Simulation summary

compound & symmetry & system & functional & remark & result & experiment \\
\hline
cesium tin triiodide & Pnma, No. 62 & - & HSE06 & - & calculated least direct gap 2.82 eV; calculated band gap with spin-orbit coupling 2.55 eV & - \\
Cs4TlBi3 & Pmm2 & - & r2SCAN & - & formation energy -0.46 eV per atom & - \\
Li$_2$PtAl & F$\bar{4}$3m, No. 216 & - & r2SCAN & - & formation energy -0.73 eV per atom & - \\
KCuIn$_2$Se$_4$ & Cmcm, No. 63 & (0 0 1) surface & r2SCAN+rVV10 & perhaps lowered by a distortion & surface energy 0.45 J/m² & - \\
Cu2HgSnTe3S & Cm, #8 & - & HSE06 with spin-orbit coupling where it matters, at 300 K & - & density-of-states mass of the holes in HSE06 0.36 mₑ & - \\
KScSe$_4$ & P4/nbm, No. 125 & (1 1 0) surface & r2SCAN+rVV10 & - & surface energy 0.51 J/m² & - \\
SbTe$_2$ & P$\bar{3}$m1, No. 164 & (20$\bar{2}$1) surface & r2SCAN+rVV10 & - & surface energy 0.30 J/m² & - \\
AgGaI$_4$ & I$\bar{4}$, No. 82 & - & HSE06 & - & calculated band gap 3.32 eV & - \\
BaSnCl$_2$F$_2$ & P4mm, No. 99 & - & HSE06 & - & calculated band gap 3.97 eV & - \\
Pt$_3$Sn$_2$ & P6$_3$/mmc, No. 194 & - & r2SCAN & - & volume 19.4 Å³ per atom & - \\
FeP4 & C2221 & - & HSE06 & - & calculated band gap 1.85 eV & FeP4 (monoclinic, P21/c): band gap = 0.32 eV (300 K, thermal gap, twice the resistivity activation energy, resistivity vs temperature) \\
CoNi$_3$Ge$_4$ & P2$_1$/m, No. 11 & (0 1 2) surface & RPBE & on (012), O next to Ge, H to Co & barrier to splitting gaseous H2O in RPBE 0.79 eV; barrier to splitting adsorbed H2O in RPBE 0.87 eV; transition-state energy for splitting H2O in RPBE 0.79 eV & - \\